- bare Ru(0001), reaction Hf(NO3)4 → HfN4O12* (with its ring open) at a full inhibitor layer of butanethiol (bound by BuSH → C4H9S* + ½ H2; 5.7 per nm²), less one molecule per cell,, 1.57 nm² cell, gas at 10 Pa: transition-state theory on r2SCAN+rVV10 (remark: not checked against measurements; from a constrained structure, not a true saddle; the inhibitors move aside, over an unknown barrier; the top may be a constrained point on the way into the layer; with estimated vibrations) lg(k_rev/s⁻¹), T = 250 °C -0.2, log10 of the reactive sticking probability at 250 °C 0.0
- Na + In system (two neutral atoms in free space), spin-polarized (unrestricted), lowest state found: scalar-relativistic CCSD(T) (remark: unlike r2SCAN's) number of excess majority-spin electrons at a distance of 0.4 Å 0.00, number of excess majority-spin electrons at a distance of 2.6 Å 0.00
- amorphous 2:1:1 indium-gallium-zinc oxide, In atom (bonded to 5 O; 3.00 Å from the defect) at interstitial H (charge -1; as a hydroxyl; nearest metals In at 2.5 Å, Zn at 2.6 Å, Ga at 2.6 Å, In at 2.6 Å and In at 3.0 Å): HSE06 on r2SCAN geometries (remark: such values missed their lab check, which had only other elements; a learned potential made the glass; it may ionize in a larger cell; metals trap two of the electrons, and in HSE06 such forms are almost never as stable as charge +1; includes a lasting rearrangement of the glass) ¹¹⁵In C_Q -157 MHz
- Ti-substituted Pca2₁ HfO₂, 6.25% of cation sites, Hf₃₀Ti₂O₆₄ SQS (one configuration), (111) film strained biaxially by +3%, collective polarization reversal, anions crossing the cation planes, Pbcm-mediated: LDA (remark: not checked against measurements) ΔE_sw (switching barrier) 181.2 meV per formula unit, energy of the switched state relative to the initial state, with the dopant sites unchanged 6.8 meV per formula unit, half the switched polarization along c 77.8 μC/cm2
- wurtzite gallium mononitride [P6₃mc], copper dopant on a gallium site, charge 0, spin 1, about Cs symmetry, nucleus: Ga with 4 N at 1.94 to 1.96 Å, 3.19 Å from the atom with the most spin, mean of 2 alike: PBEsol on HSE06 geometries ⁶⁹Ga quadrupole coupling constant 5.72 MHz, local spin population from Voronoi analysis 0.003 electrons
- a-HfO₂ with an OH site density of 6.7 sites/nm², reaction O-H* + Hf(MeCp)2Me(OMe) → O-Hf(MeCp)2(OMe)* + CH4 (Hf(MeCp)2Me(OMe) = methoxo(methyl)bis(methylcyclopentadienyl)hafnium) at a full inhibitor layer of (dimethylamino)trimethylsilane (bound by SiMe3(NMe2) + H* → SiC3H9* + C2H7N; 2.5 per nm²), less one molecule per cell,, supercell area of 1.19 nm²: r2SCAN+rVV10 (remark: a spectator ligand has slipped on or left its metal; an unconfirmed saddle; one patch of a glass that a learned potential made) Bader net atomic charge of the reacting O at the saddle point -1.29 e, Bader net atomic charge of the reacting H at the saddle point 0.46 e, Bader net atomic charge of the reacting Hf at the saddle point 2.42 e, Bader net atomic charge of the reacting C at the saddle point -0.46 e
- an O vacancy in amorphous In-Ga-Zn oxide (In:Ga:Zn = 5:1:3), 168-atom sample no. 5, Fermi level at the conduction band minimum, against ½O2: r2SCAN (remark: a learned potential made the glass; not checked against measurements; corrected for the glass's own relaxation) formation energy E^f[X^q] of the lowest-energy site, q = 0 2.54 eV
- a-TiO₂ with an OH site density of 4.1 sites/nm², reaction O-H* + Hf(OiPr)4 → O-Hf(OiPr)3* + iPrOH (Hf(OiPr)4 = tetraisopropoxohafnium), surface cell area 1.46 nm², p = 10 Pa: transition-state theory on HSE06-D3(BJ)//r2SCAN+rVV10 (remark: r2SCAN+rVV10 missed its lab check on sticking probabilities; no saddle was found; one patch of a glass that a learned potential made; the path is probably at a poor site) log10 of the reactive sticking probability at 250 °C 0.0
- CrB-type vanadium monoboride [Cmcm]: PBEsol + Boltzmann transport (remark: the same calculation in r2SCAN missed its lab check) electron mean free path in the a direction at 295 K, as the ρλ product over the electron-phonon resistivity 14.6 nm, electron mean free path λ along b at 295 K, from the ρλ product and the phonon-limited resistivity 14.6 nm, phonon-limited electron mean free path at 295 K along the c axis, calculated as ρλ divided by the phonon-limited resistivity 14.3 nm, electron mean free path along [100], weighted by contribution to the current, at 295 K 16.1 nm, b-axis electron mean free path at 295 K (current-weighted average) 15.9 nm, c-axis electron mean free path at 295 K (current-weighted average) 15.5 nm
- gas-phase dissociative electron attachment e⁻ + MoCp(allyl)(CO)2 → Mo(allyl)(CO)2 + Cp⁻: B2GP-PLYP-D3(BJ)//ωB97X-D3(BJ) (remark: not checked against measurements; a ground state's spin is unsure) reaction threshold energy from thermochemistry at 0 K 3.35 eV
- gaseous Ca(OEt)2: PBE0-D3(BJ) dipole moment μ 0.28 D, highest occupied molecular orbital (HOMO) energy -6.49 eV, theoretical E_gap (HOMO-LUMO) 5.22 eV, ZPE 362.8 kJ mol⁻¹, molar entropy under standard conditions of pressure, 298 K 443 J/(mol K), harmonic wavenumber of the most intense infrared absorption 1203 cm-1
- gaseous GeH3(SH)⁺, doublet, cation of: (sulfanyl)germane: ωB97X-D3(BJ) ZPE 0.874 eV, lowest harmonic vibrational wavenumber 133 cm-1, highest normal-mode frequency (harmonic) 2690 cm-1
- gaseous IrF3Cl⁻, anion of: chlorotrifluoroiridium: ωB97M-V//ωB97X-D3(BJ) spin multiplicity of the ground state 3
- Al₃V in the amorphous state, quenched from the melt: PBEsol (remark: a learned potential made the glass) typical d_NN(V–V) 2.52 angstrom, typical V-to-nearest-Al distance 2.55 angstrom, typical d_NN(Al–Al) 2.62 angstrom
- Ir(111) with 1.0×10¹⁴ O/cm² on its terrace, etch step *IrO2 + *O → IrO3(g) (the Ir is an adatom, and takes O from the terrace), cell area 1.02 nm²: r2SCAN+rVV10 ZPE correction to the activation energy -0.02 eV
- Pt [Fm-3m], solute Ag on the (111) surface, unreconstructed, with the B step (close-packed, with a triangular microfacet), on the vicinal (332) surface with terraces 12.8 Å wide, one Ag per 8.3 Å of step: PBEsol (remark: not checked against measurements) step binding energy (most stable step site vs. most stable terrace site, positive if the step is favored) 0.31 eV, change in step energy per unit length on moving Ag from the terrace to the step -37 meV/Å, log₁₀ of the step/terrace Boltzmann population ratio per site at 25 °C (lowest-energy site of each, dilute limit) 5.2, log₁₀ of the step/terrace Boltzmann population ratio per site at 200 °C (lowest-energy site of each, dilute limit) 3.3, log₁₀ of the step/terrace Boltzmann population ratio per site at 400 °C (lowest-energy site of each, dilute limit) 2.3
- low quartz (silicon(IV) oxide), carbon–gallium complex (C_Si–Ga_Si), charge -1, C1 symmetry, local vibrational mode: the 3rd highest of 5, in a phonon gap: PBEsol at r2SCAN's lattice (remark: its lab check passed, but had no case like this) harmonic frequency ω 934 cm-1
- reactant complex of the gas-phase abstraction Ru(CH2CHCHCH2)(PhEt) + CH3 → Ru(cyclo[C(CHCH3)CHCHCHCHCH])(CH2CHCHCH2) + CH4, doublet; PhEt: ethylbenzene: ωB97X-D3(BJ) C–H separation for the bond that undergoes scission in the reaction 1.10 angstrom, C-H Mayer bond order (bond broken by the reaction) 0.94, d(C–H) for the bond formed by the reaction 2.90 angstrom, Mayer bond index of the C-H bond that the reaction creates 0.02
- a-In-Ga-O (cation ratio In:Ga = 3:1), O atom (bonded to 2 In and 1 Ga; 3.53 Å from the defect) at interstitial H (charge -1; as H on metal; nearest metals In at 1.8 Å, In at 2.1 Å, In at 3.1 Å, In at 3.5 Å and In at 3.7 Å): LAK on r2SCAN geometries (remark: such values missed their lab check; a learned potential made the glass; usually not the lowest form at this charge) ¹⁷O quadrupole coupling constant (C_Q) 4.72 MHz
- clean Si(001)-2×1, with its top three layers of Ge, reaction PH3(g) → PH2* + H* (dissociative adsorption) at the two atoms of one dimer (bare Ge and bare Ge), 2.36 nm² cell: r2SCAN+rVV10 d(P–Ge) at the TS (bond formed) 2.35 angstrom, d(H–Ge) at the TS (bond formed) 1.92 angstrom, R(P-H) in the transition-state geometry, bond broken 1.66 angstrom, lower bound on ν‡ (imaginary mode, absolute value) 894 cm-1
- gas-phase reaction Al(CH3CH(CH2)CH3)Cl2 → AlHCl2 + CH3C(CH2)CH3: RPBE//PBE0-D3(BJ) (remark: the same calculation in ωB97M-V missed its lab check on main-group barriers) activation enthalpy at 298 K (one step) 108.8 kJ mol⁻¹
- gas-phase reaction SiMe(NMe2)3 + NH3 → SiMe(NH2)(NMe2)2 + HNMe2: transition-state theory on r2SCAN-D4//PBE0-D3(BJ) (remark: not checked against measurements; the barrier from the reactants' complex may be much higher) log10 of the reaction frequency per molecule (s⁻¹) in 100 Pa of co-reactant at 200 °C -14.1, log10 of the reaction frequency per molecule (s⁻¹) in 100 Pa of co-reactant at 300 °C -11.3, log10 of the reaction frequency per molecule (s⁻¹) in 100 Pa of co-reactant at 400 °C -9.3
- Si₂₇C₁₈O₄₅H₅₄ model of organosilicate glass (SiCOH) with a methyl-to-silicon ratio of 2:3, reaction Si-O + NH3 → Si-NH2 + H-O of one molecule with one Si-O bond, one typical bond, r = 1.61 Å, θ(Si–O–Si) = 139°, nearest neighbors of attacked Si: 4 O, of leaving O: 2 Si: transition-state theory on r2SCAN+rVV10 (remark: not checked against measurements; the glass is a bond-switching model; no tunnelling or back reaction) base-10 logarithm of the ZPE-inclusive rate prefactor in s⁻¹ at 900 °C 11.6
- antiparallel PtS₂ homobilayer with the stacking sequence AbC AcB, P = 8 GPa along the layer normal, ABC notation starting at the bottom, uppercase for anion sites: optB86b-vdW (remark: not checked against measurements) valence band edge referenced to the upper vacuum level -5.598 eV, E_CBM − E_vac (top side) -4.797 eV
- Pt(111)/wz-Al₀.₆₇Sc₀.₃₃N(0001)/Pt(111) heterostructure under short-circuit conditions, 8 cation planes thick, ordered alloy with zigzag chains of the rarer cation, fcc Pt strained to fit the film, abrupt single-domain model, with 2/3 N added for each outermost cation at its top interface, polarized away from the top interface, at the interface that the polarization points toward: r2SCAN+rVV10 (remark: not checked against measurements; an electrode reconstructed) density of atomic contacts across the interface between film-side Al and electrode-side Pt 7.2 per nm², smallest interatomic separation between film-side Al and electrode-side Pt 2.53 angstrom, ⟨d⟩ of Al(film)–Pt(electrode) contacts 2.53 angstrom, density of atomic contacts across the interface between film-side Sc and electrode-side Pt 14.5 per nm², smallest interatomic separation between film-side Sc and electrode-side Pt 2.69 angstrom, ⟨d⟩ of Sc(film)–Pt(electrode) contacts 3.14 angstrom
- gas-phase ion-pair formation e⁻ + BiPh2 → BiPh⁺ + Ph⁻ + e⁻: r2SCAN-D4//ωB97X-D3(BJ) (remark: not checked against measurements) reaction threshold energy from thermochemistry at 0 K 8.48 eV
- bare Si(100) in the p(2×2) buckled-dimer reconstruction, N atom (in C2H6N; bonded to 2 C, and to Si of the surface) of reacted Ta(NMe2)5 (split into C6H18N3Ta (on Si) and 2 × C2H6N (on Si)), coverage 0.85 × 10¹⁴ cm⁻²: HSE06 ΔSCF on r2SCAN+rVV10 geometries (remark: its lab check passed, but had no case like this; other products may be lower) N 1s binding energy (referenced to the vacuum level of the adsorbate-free surface, calibrated to one measured line) 403.40 eV
- a-In-Zn-O (cation ratio In:Zn = 1:3), interstitial H (charge -1): r2SCAN (remark: not checked against measurements; a learned potential made the glass; without the cell's charged background, about 0.2 eV higher per unit of positive charge; with the core hole its sign may differ; some sites include a lasting rearrangement of the glass; most sites probably have a lower form) initial-state ΔE_B(O 1s) (mean for the defect's O neighbors within 4 Å, referenced to the same atoms in the defect-free cell, averaged over 16 sites) -0.09 eV, lowest of 16 per-site averages of the initial-state O 1s XPS binding energy shift for oxygen within 4 Å of the defect, with respect to the same atoms in its absence -0.20 eV, maximum over 16 defect sites of the mean initial-state O 1s core-level binding-energy shift of O atoms within 4 Å of the defect, relative to the same atoms without the defect 0.08 eV
- a-In-Ga-O (cation ratio In:Ga = 1:2), In atom (bonded to 5 O; 3.88 Å from the defect) at an O vacancy (charge +2; the missing O was bonded to 1 In and 2 Ga; nearest metals Ga at 1.8 Å, Ga at 2.2 Å, In at 2.7 Å, Ga at 3.5 Å and Ga at 3.5 Å): HSE06 on r2SCAN geometries (remark: such values missed their lab check, which had only other elements; a learned potential made the glass; includes a lasting rearrangement of the glass) ¹¹⁵In C_Q -226 MHz
- β-Si3N4(0001) with 6.0 NH2 and 6.0 NH per nm², band of the C-H stretch of CH3 bonded to N (the highest in wavenumber of 3 such; one mode per cell) at the reacting site after the step N-H* + SiMe2(NMe2)2 → N-SiMe(NMe2)2* + CH4, 1.5 nm² cell: rev-vdW-DF2 (remark: such values missed their lab check in r2SCAN+rVV10; the product may have lower forms) harmonic frequency ω 3049 cm-1
- gas-phase ion-pair formation e⁻ + AlH3(py) → AlH3⁻ + pyridine⁺ + e⁻, py: pyridine: PBE0-D3(BJ)//ωB97X-D3(BJ) (remark: not checked against measurements) reaction threshold energy from thermochemistry at 0 K 9.74 eV
- tetragonal HfO₂ (P42/nmc) whose cation sites are 12.5% La and 6.25% Ge and whose O sites are 3.12% vacant for charge compensation, σ = 0, single SQS configuration, Hf₂₆La₄Ge₂O₆₂: PBEsol (remark: not checked against measurements; the tetragonal cell is distorted, and is tetragonal only on average) shortest pseudocubic lattice parameter 5.126 angstrom, intermediate pseudocubic lattice constant 5.141 angstrom, max(a_pc, b_pc, c_pc) 5.172 angstrom